Computed values

Within r2SCAN, LaPtCu4 (space group F-43m, #216) is found to have a density of electronic states at εF of 0.60 per eV per atom.
La2Zn15Ga2 (space group R-3m) was studied in r2SCAN, where its density of electronic states at εF equals 0.21 per eV per atom.
La5SnSi2 (space group I4/mcm) was studied in r2SCAN, where its density of electronic states at εF equals 0.77 per eV per atom.
CaTi2Ir2 (space group I4/mmm, #139) was studied in r2SCAN, where its density of electronic states at εF equals 0.80 per eV per atom.
Cs2CoBr4Cl2 (space group Immm) was studied in r2SCAN+U+rVV10, where its density of electronic states at εF equals 0.32 per eV per atom.
LaMg2Sn (space group P4/mmm, #123) was studied in r2SCAN, where its density of electronic states at εF equals 0.41 per eV per atom.
Y2AgIn3 (space group Fmmm, #69) was studied in r2SCAN, where its density of electronic states at εF equals 0.52 per eV per atom.
Within r2SCAN, La2Cu3AuGe4 (space group P-4m2) is found to have a density of electronic states at εF of 0.33 per eV per atom.
Pt3In2 (space group P63/mmc, #194) was studied in r2SCAN, where its density of electronic states at εF equals 0.14 per eV per atom.
Within r2SCAN, Ba3Pd2ScO9 (space group P-3m1, #164) is found to have a density of electronic states at εF of 0.54 per eV per atom.
Y8PdGa2 (space group C2/m, #12) was studied in r2SCAN, where its density of electronic states at εF equals 0.75 per eV per atom.
Ru6Cu3Sb8 (space group P-3m1, #164) was studied in r2SCAN, where its density of electronic states at εF equals 0.47 per eV per atom.
La2Pt6AlB (space group I4mm) was studied in r2SCAN, where its density of electronic states at εF equals 0.15 per eV per atom.
Within r2SCAN+rVV10, La3ScO (space group Pm-3m, #221) is found to have a density of electronic states at εF of 0.81 per eV per atom.
Within r2SCAN+rVV10, YbCd(OH)2Br2 (space group P3m1, #156) is found to have a density of electronic states at εF of 0.40 per eV per atom.
Hf3Pt3Zn2 (space group P63/mcm, #193) was studied in r2SCAN, where its density of electronic states at εF equals 0.59 per eV per atom.
Within r2SCAN, YRuRhSi2 (space group I-4m2) is found to have a density of electronic states at εF of 0.32 per eV per atom.
Within r2SCAN+rVV10, Zr2PSe2 (space group R-3m) is found to have a density of electronic states at εF of 0.30 per eV per atom.
Within r2SCAN, Sr4Au9Ga13 (space group P-6m2, #187) is found to have a density of electronic states at εF of 0.36 per eV per atom.
Ba2Au3Ga4Al (space group P-4m2) was studied in r2SCAN, where its density of electronic states at εF equals 0.47 per eV per atom.
Within r2SCAN, Bi2O2(BO3) (space group Cmc21, #36) is found to have a density of electronic states at εF of 0.28 per eV per atom.
Within r2SCAN, Sr2GaSi (space group P21/m) is found to have a density of electronic states at εF of 0.52 per eV per atom.
Within r2SCAN, Fe5Co3 (space group P4/mmm, #123) is found to have a density of electronic states at εF of 0.35 per eV per atom.
Within r2SCAN, MnPd6Zn (space group P4/mmm, #123) is found to have a density of electronic states at εF of 0.88 per eV per atom.